compound, case, functional, remark, result
amorphous InGaZnO4, "In atom (bonded to 4 O; 3.64 Å from the defect) at interstitial H (charge +1; as a hydroxyl; nearest metals Zn at 2.5 Å, Ga at 2.5 Å, In at 2.6 Å, In at 3.4 Å and In at 3.4 Å)", HSE06 on r²SCAN geometries, "such values missed their lab check, which had only other elements; a learned potential made the glass", ¹¹⁵In C_Q 208 MHz
"amorphous multicomponent oxide with In, Ga and Zn cations in a mole ratio of 5:1:6", "In atom (bonded to 6 O; 3.46 Å from the defect) at interstitial H (charge -1; as H on metal; nearest metals In at 1.9 Å, In at 1.9 Å, In at 2.8 Å, Zn at 3.0 Å and Zn at 3.2 Å)", LAK on r²SCAN geometries, "such values missed their lab check, which had only other elements; a learned potential made the glass; usually not the lowest form at this charge", ¹¹⁵In C_Q 317 MHz
"amorphous multicomponent oxide with In, Ga and Zn cations in a mole ratio of 10:1:1", "In atom (bonded to 5 O; 2.57 Å from the defect) at interstitial H (charge -1; as a hydroxyl; nearest metals In at 2.4 Å, In at 2.5 Å, In at 2.6 Å, In at 2.7 Å and In at 2.9 Å)", LAK on r²SCAN geometries, "such values missed their lab check, which had only other elements; a learned potential made the glass; the structure isn't a minimum in HSE06; it may ionize in a larger cell; metals trap two of the electrons, and in HSE06 such forms are almost never as stable as charge +1; includes a lasting rearrangement of the glass", ¹¹⁵In C_Q 229 MHz
amorphous-phase In2O3, "In atom (bonded to 5 O and 1 H; to 6 O without the defect; 2.32 Å from the defect) at an O vacancy holding one H (charge +1; as H on metal; the missing O was bonded to 4 In; nearest metals In at 1.9 Å, In at 2.2 Å, In at 2.3 Å, In at 2.5 Å and In at 3.7 Å)", LAK on r²SCAN geometries, "such values missed their lab check, which had only other elements; a learned potential made the glass", ¹¹⁵In C_Q 276 MHz
"amorphous multicomponent oxide with In, Ga and Zn cations in a mole ratio of 3:1:2", "In atom (bonded to 6 O; 3.87 Å from the defect) at an O vacancy (charge 0; the missing O was bonded to 3 In; nearest metals In at 1.8 Å, In at 1.8 Å, In at 2.1 Å, Ga at 3.6 Å and Zn at 3.7 Å)", LAK on r²SCAN geometries, "such values missed their lab check, which had only other elements; a learned potential made the glass; the sign means little, as η is near 1", ¹¹⁵In C_Q -171 MHz
"amorphous multicomponent oxide with In, Ga and Zn cations in a mole ratio of 1:1:2", "In atom (bonded to 5 O at 2.08 to 2.24 Å), defect-free, melt-quenched sample 5", HSE06 on r²SCAN geometries, "such values missed their lab check, which had only other elements; a learned potential made the glass", ¹¹⁵In C_Q 80 MHz
amorphous InGaO_x (In/Ga = 3/1), "In atom (bonded to 6 O at 2.14 to 2.28 Å), defect-free, melt-quenched sample 3", HSE06 on r²SCAN geometries, "such values missed their lab check, which had only other elements; a learned potential made the glass", ¹¹⁵In C_Q 214 MHz
"amorphous multicomponent oxide with In, Ga and Zn cations in a mole ratio of 4:1:1", "In atom (bonded to 6 O; 3.17 Å from the defect) at interstitial H (charge +1; as a hydroxyl; nearest metals Zn at 2.3 Å, In at 2.6 Å, Ga at 2.7 Å, In at 2.7 Å and In at 2.9 Å)", LAK on r²SCAN geometries, "such values missed their lab check, which had only other elements; a learned potential made the glass; includes a lasting rearrangement of the glass", ¹¹⁵In C_Q -153 MHz
"amorphous multicomponent oxide with In, Ga and Zn cations in a mole ratio of 2:1:1", "In atom (bonded to 6 O at 2.09 to 2.32 Å), defect-free, melt-quenched sample 6", r2SCAN, "such values missed their lab check, which had only other elements; a learned potential made the glass", ¹¹⁵In C_Q 239 MHz; asymmetry parameter η of the electric field gradient tensor 0.12
"amorphous multicomponent oxide with In, Ga and Zn cations in a mole ratio of 1:1:4", "In atom (bonded to 6 O at 2.12 to 2.33 Å), defect-free, melt-quenched sample 2", HSE06 on r²SCAN geometries, "such values missed their lab check, which had only other elements; a learned potential made the glass", ¹¹⁵In C_Q -156 MHz
"amorphous multicomponent oxide with In, Ga and Zn cations in a mole ratio of 2:2:1", "In atom (bonded to 5 O; 2.67 Å from the defect) at interstitial H (charge +1; as a hydroxyl; nearest metals Zn at 2.4 Å, Zn at 2.6 Å, In at 2.7 Å, In at 2.7 Å and In at 2.8 Å)", LAK on r²SCAN geometries, "such values missed their lab check, which had only other elements; a learned potential made the glass", ¹¹⁵In C_Q -190 MHz
"amorphous multicomponent oxide with In, Ga and Zn cations in a mole ratio of 5:1:3", "In atom (bonded to 5 O and 1 H; to 6 O without the defect; 2.22 Å from the defect) at an O vacancy holding one H (charge +1; as H on metal; the missing O was bonded to 3 In and 1 Ga; nearest metals Ga at 1.8 Å, In at 2.2 Å, In at 2.3 Å, In at 2.3 Å and In at 3.4 Å)", LAK on r²SCAN geometries, "such values missed their lab check, which had only other elements; a learned potential made the glass", ¹¹⁵In C_Q 259 MHz
amorphous InZnO_x (In/Zn = 1/1), "In atom (bonded to 6 O; 3.89 Å from the defect) at an O vacancy (charge 0; the missing O was bonded to 1 In and 3 Zn; nearest metals In at 1.7 Å, Zn at 1.7 Å, Zn at 1.7 Å, Zn at 2.6 Å and Zn at 3.3 Å)", r2SCAN, "such values missed their lab check, which had only other elements; a learned potential made the glass", ¹¹⁵In C_Q -164 MHz; asymmetry parameter η of the electric field gradient tensor 0.82
amorphous In-Ga-Zn oxide (In:Ga:Zn = 4:2:3), "In atom (bonded to 5 O; 3.09 Å from the defect) at an O vacancy (charge +2; the missing O was bonded to 2 In and 1 Zn; nearest metals Zn at 2.0 Å, In at 2.4 Å, In at 2.6 Å, In at 3.1 Å and Zn at 3.1 Å)", HSE06 on r²SCAN geometries, "such values missed their lab check, which had only other elements; a learned potential made the glass", ¹¹⁵In C_Q -227 MHz
amorphous In-Ga-Zn oxide (In:Ga:Zn = 3:1:1), "In atom (bonded to 6 O; 3.12 Å from the defect) at interstitial H (charge +1; as a hydroxyl; nearest metals In at 2.5 Å, Zn at 2.6 Å, In at 2.8 Å, In at 2.8 Å and Zn at 2.8 Å)", r2SCAN, "such values missed their lab check, which had only other elements; a learned potential made the glass; includes a lasting rearrangement of the glass", ¹¹⁵In C_Q -116 MHz; asymmetry parameter η of the electric field gradient tensor 0.35
"amorphous multicomponent oxide with In, Ga and Zn cations in a mole ratio of 1:3:2", "In atom (bonded to 5 O at 2.08 to 2.20 Å), defect-free, melt-quenched sample 7", HSE06 on r²SCAN geometries, "such values missed their lab check, which had only other elements; a learned potential made the glass", ¹¹⁵In C_Q 221 MHz